- dissociation of adsorbed CH2CH2I into adsorbed CH2CHI and H on Ni(111): harmonic transition-state theory on optB88-vdW//rev-vdW-DF2 (remark: the same calculation in rev-vdW-DF2 missed its lab check on barriers; the path may rise further; only an estimate, as no saddle converged; a reactant or product has no intact minimum; further bonds break past the saddle) log10 of the forward rate constant in s⁻¹ (200 °C) 11.9, log10 of the forward rate constant in s⁻¹ (300 °C) 11.9, log10 of the forward rate constant in s⁻¹ (400 °C) 12.0
- InGaZnO4 (amorphous, low density, 5.53 g/cm³), O atom (bonded to 1 In, 1 Ga and 1 Zn; 3.36 Å from the defect) at an O vacancy holding one H (charge +1; as H on metal; the missing O was bonded to 3 Ga and 1 Zn; nearest metals Ga at 2.1 Å, Zn at 2.2 Å, Ga at 2.4 Å, Ga at 2.5 Å and Ga at 3.1 Å): r2SCAN (remark: such values missed their lab check; a learned potential made the glass; the structure isn't a minimum in HSE06) quadrupole coupling C_Q of ¹⁷O 4.03 MHz, field-gradient asymmetry η 0.09
- gas-phase dissociative ionization e⁻ + SiCl3(OMe) → SiCl3⁺ + OCH3 + 2 e⁻: CCSD(T)//ωB97X-D3(BJ) (remark: not checked against measurements) thermochemical threshold energy at 0 K 12.96 eV
- β-Si3N4(10-10) (clean surface), etch step Br2(g) → Br (on 1 N) + Br (on 1 Si), with the surface's N-Si parted (Br2 breaking its Br-Br bond), 1.32 nm² cell: r2SCAN+rVV10 (remark: charges from the smooth valence density) total Bader charge of the atoms that came from the gas (with the products adsorbed) -0.50 e
- the gas-phase dissociative electron attachment e⁻ + GeH3(tBu) → GeH2(tBu) + H⁻: PBE0-D3(BJ)//ωB97X-D3(BJ) (remark: not checked against measurements) thermochemical threshold energy at 0 K 2.87 eV
- (111) superlattice composed of the perovskites SrTiO3 and LaScO3, 3 and 1 cation planes in turn, stress-free, space group P1, pseudocubic axes a ≤ b ≤ c: LDA (remark: not checked against measurements; omits the quantum motion that keeps real SrTiO3 non-polar) mean polar displacement of Ti along a 0.030 Å, mean polar displacement of Ti along b 0.028 Å, mean polar displacement of Ti along c 0.028 Å
- Zr2PdH2 (space group I4/mmm, no. 139), r2SCAN structure: LAK + Boltzmann transport with a constant mean free path (remark: the same calculation in r2SCAN missed its lab check) ordinary weak-field Hall coefficient at 295 K (negative if electron-like) (field along a) -1.02 ×10⁻¹⁰ m³/C, ordinary weak-field Hall coefficient at 295 K (negative if electron-like) (field along c) 0.152 ×10⁻¹⁰ m³/C, ordinary weak-field Hall coefficient at 295 K (negative if electron-like) (averaged over directions) -0.632 ×10⁻¹⁰ m³/C
- bare Rh(111) slab, Cl atom (bonded to B, and to Rh of the surface; one of 3 alike) of intact adsorbed BCl3, coverage 1.01 per nm²: r2SCAN ΔSCF on r2SCAN+rVV10 geometries (remark: its lab check passed, but had no case like this; at best metastable, as a reacted form is lower) core-level Cl 2p3/2 binding energy (from the Fermi level, calibrated to one measured line) 199.04 eV
- gas-phase dissociative ionization e⁻ + MeOH → OCH3 + H⁺ + 2 e⁻, parent molecule: methanol: ωB97M-V//ωB97X-D3(BJ) thermochemical threshold energy at 0 K 17.80 eV
- dititanium nitride (space group P4_2/mnm, no. 136), cobalt substitutional on titanium (CoTi): r2SCAN magnetic moment of Co 1.55 μB, relaxation volume -3.7 Å³, shortest Co-N distance 1.98 Å
- one Br atom on free-standing graphene with a single C vacancy: transition-state theory on HSE06-D3(BJ) on r2SCAN+rVV10 geometries (remark: not checked against measurements; the atom probably desorbs more easily than it passes; rough, by a factor of ten or more; no tunnelling) log10 of the rate of crossing the barrier through the sheet in s⁻¹ (from where it lands, 25 °C) -78.5, log10 of the rate of crossing the barrier through the sheet in s⁻¹ (from where it lands, 400 °C) -28.2
- organosilicate glass (SiCOH) with one methyl group to three Si (modelled as Si30C10O55H30), one CO2 molecule, at one cell's lowest site, centred 2.47 Å from the nearest atom of the undisturbed glass, closest contact C to H 2.62 Å: r2SCAN+rVV10 (remark: not checked against measurements; the glass is a bond-switching model) solution energy (from the free gas, negative if bound) -0.41 eV, zero-point correction to the solution energy 0.02 eV
- reaction Al(iPr-amd)Cl* → Al(iPr-amd)* + Cl* on Al/Ni-terminated NiAl(110), iPr-amd: N,N'-diisopropylacetamidinate: harmonic transition-state theory on rev-vdW-DF2 (remark: this method missed its lab check on barriers) log10 of the forward rate constant in s⁻¹ (200 °C) 8.7, log10 of the forward rate constant in s⁻¹ (300 °C) 9.4, log10 of the forward rate constant in s⁻¹ (400 °C) 9.9, log10 of the backward rate constant in s⁻¹ (300 °C, per site at unit coverages) 12.3
- the gas-phase dissociative electron attachment e⁻ + Nb(NtBu)H → Nb(NtBu) + H⁻: PBE0-D3(BJ)//ωB97X-D3(BJ) (remark: not checked against measurements) thermochemical threshold energy at 0 K 2.10 eV
- splitting of chemisorbed SiH2F into adsorbed SiH2 and a fluorine adatom on Si-terminated C54-type TiSi2(111): optB88-vdW//rev-vdW-DF2 (remark: not checked against measurements) reaction energy (each species adsorbed separately) 0.08 eV
- zinc-blende InP (space group F-43m), Ca on In's site, charge -1, no free-carrier scattering, 1e20 defects/cm³: HSE06 (partly with r2SCAN force constants) + T-matrix and Boltzmann transport (remark: the same calculation in r2SCAN missed its lab check on dopants that give free carriers; the defect's scattering is probably a little low) lattice thermal conductivity at 300 K (free paths limited by boundaries to 20 nm) 3.91 W/(m K), lattice thermal conductivity at 300 K (free paths limited by boundaries to 100 nm) 8.37 W/(m K), lattice thermal conductivity at 300 K (free paths limited by boundaries to 1000 nm) 15.0 W/(m K)
- SiC (space group F-43m), Ga on Si's site at the intrinsic stacking fault on (111), charge -1: HSE06 on r2SCAN geometries (VASP) (remark: not checked against measurements; uncertain by about 0.01 eV from the potential step across the fault) segregation energy (on the site nearest the fault plane, negative if bound, from the side of the polar fault on which the guest's energy is lower) 0.075 eV, segregation energy (on the lowest site near the fault, negative if bound, from the side of the polar fault on which the guest's energy is lower) -0.035 eV
- rutile germanium dioxide (space group P4_2/mnm, no. 136), ruthenium in an interstitial position (Ru_i): HSE06 (remark: this charge state isn't settled) distance from the Ru atom to its nearest neighbour, O (charge +4) 1.86 Å, distance from the Ru atom to its nearest neighbour, O (charge +3) 1.92 Å, distance from the Ru atom to its nearest neighbour, O (charge +2) 1.96 Å
- antipolar orthorhombic (Pbca) ZrO2 with Gd on 6.25% of the cation sites, Ti on 3.12% of the cation sites and compensating vacancies on 1.56% of the O sites, stress-free, one quasi-random Zr29Gd2TiO63 cell: r2SCAN+rVV10 (remark: not checked against measurements; 4f levels left out) theoretical band gap (counting any defect levels) 3.64 eV
- bare (10-10)-oriented GaN surface, ordered monolayer of the thiol C12H26S (R-SH → RS* + H*, R = dodecyl, H* on a surface anion): rev-vdW-DF2 (remark: this kind of calculation missed its lab check) packing density with the lowest energy per molecule (out of 2.43, 3.04 and 4.06) 4.06 molecules/nm²
- SiCl2_ad → SiCl_ad + Cl_ad on RhSi(011) (MnP-type, Si-terminated, axes b < a < c): r2SCAN+rVV10//rev-vdW-DF2 (remark: the same calculation in rev-vdW-DF2 missed its lab check) activation barrier from the adsorbed reactant 0.32 eV, energy of the transition state relative to the gas-phase reactant -2.79 eV
- free-standing brookite TiO2(111) slab with 5 cation layers, indexed on a 9.2 × 5.4 × 5.1 Å cell, bare: r2SCAN+rVV10 (remark: not checked against measurements) effective coordination number in cation layer 1 (counted from the surface, mean of both faces) 4.9, effective coordination number in cation layer 2 (counted from the surface, mean of both faces) 5.6, effective coordination number in cation layer 3 (counted from the surface, mean of both faces) 5.8
- silicon-rich hydrogenated amorphous silicon nitride (SiN:H) with 13% H (modelled as Si52N56H16), reaction Si-N + HF → Si-F + H-N of one molecule with one Si-N bond, at one 1.75 Å bond picked for a low transition state, with the attacked Si bonded to 3 N and 1 Si, and the leaving N to 3 Si at angles of 113° and 116° to the bond: r2SCAN on r2SCAN+rVV10 geometries (remark: not checked against measurements; the glass is a bond-switching model) energy of the molecule beside the bond before it reacts (relative to the free gas and the empty glass) -0.62 eV
- polar Pca2₁ phase of ZrO2 with 12.5 cat.% Y and compensating vacancies on 3.12% of O sites, (111) film at +2% biaxial strain, one quasi-random Zr28Y4O62 cell: PBEsol (remark: not checked against measurements; the polar phase is strongly distorted; a more distorted form of the stress-free polar phase is lower) mean optical permittivity 5.28
- gaseous SiH(CH3)2(N(CH3)2): ωB97X-D3(BJ) dipole moment 0.85 D
- tetragonal (P42/nmc) Hf0.5Zr0.5O2 with Ge on 6.25% of the cation sites, clamped to the polar phase's (001) plane at -1% biaxial strain, in its own lowest orientation, one quasi-random Hf15Zr15Ge2O64 cell: r2SCAN+rVV10 mean Bader charge of Ge 2.51 e, mean Bader charge of Hf 2.73 e, mean Bader charge of Zr 2.70 e, mean Bader charge of O -1.35 e
- gas-phase dissociation InMe2(vinyl) → InMe2 + C2H3: ωB97M-V//ωB97X-D3(BJ) (remark: not checked against measurements) bond dissociation energy at 0 K 3.10 eV
- amorphous HfO2 with 6.7×10¹⁴ OH/cm², HfCl4 adsorbed on a full inhibitor layer of bis(dimethylamino)dimethylsilane (bound by SiMe2(NMe2)2 + H* → SiC4H12N* + C2H7N; 1.7 per nm²), 1.19 nm² cell: rev-vdW-DF2//r2SCAN+rVV10 (remark: not checked against measurements; includes a rearrangement of the surface; one patch of a glass that a learned potential made) molecular adsorption energy (negative if bound) -1.79 eV
- silicon (space group Fd-3m, no. 227), silicon recoil atom, bonded to 4 Si, 144-atom cell at 0 K, kicked along [0.72 1 0.27], 24° from pointing at a bonded neighbour, on a line that passes 1.0 Å from the Si atom 2.1 Å ahead, one trajectory after a recoil of 20.6 eV: r2SCAN molecular dynamics kinetic energy of the struck atom (at 3.82 fs) 18.82 eV, kinetic energy of the struck atom (at 4.81 fs) 17.65 eV, kinetic energy of the struck atom (at 8.03 fs) 12.09 eV, kinetic energy of the struck atom (at 12.13 fs) 7.14 eV, kinetic energy of the struck atom (at 16.86 fs) 6.56 eV, kinetic energy of the struck atom (at 24.34 fs) 5.45 eV
- a free-standing (110) film of 8 cation layers cut from monoclinic (P21/c) Hf0.5Zr0.5O2, Hf and Zr in alternate planes, with 4 H2O taken up on each face per 38 Å² cell: r2SCAN+rVV10 (remark: not checked against measurements; some molecules are loosely bound and turn easily; sensitive to the arrangement of H) mean bond length of O bound to 3 cations (at the face with the lower vacuum level) 2.08 Å, mean Bader charge of O bound to 3 cations (at the face with the lower vacuum level) -1.30 e, mean bond length of OH bound to 1 cation (at the face with the lower vacuum level) 2.14 Å, mean Bader charge of OH bound to 1 cation (at the face with the lower vacuum level) -0.70 e, mean bond length of OH bound to 2 cations (at the face with the lower vacuum level) 2.17 Å, mean Bader charge of OH bound to 2 cations (at the face with the lower vacuum level) -0.70 e
- sodium–ruthenium neutral-atom pair in isolation, lowest electronic state found, head-on collision, by centre-of-mass energy: scalar-relativistic PBE0 (remark: not checked against measurements) distance of closest approach (at 1 eV) 1.968 Å, distance of closest approach (at 3 eV) 1.777 Å, distance of closest approach (at 10 eV) 1.488 Å, distance of closest approach (at 30 eV) 1.233 Å, distance of closest approach (at 100 eV) 0.955 Å, distance of closest approach (at 300 eV) 0.708 Å
- parkerite-type Rh3Bi2S2, r2SCAN structure, axes c < b < a: r2SCAN + spin-orbit coupling + Boltzmann transport with a constant mean free path (remark: not checked against measurements) transverse orbital magnetoresistance Δρ/ρ (averaged over three axes, with field times mean free path at 100 T nm) 1.4 %, transverse orbital magnetoresistance Δρ/ρ (averaged over three axes, with field times mean free path at 1000 T nm) 55 %, longitudinal orbital magnetoresistance Δρ/ρ (averaged over three axes, with field times mean free path at 100 T nm) 0.56 %, longitudinal orbital magnetoresistance Δρ/ρ (averaged over three axes, with field times mean free path at 1000 T nm) 14 %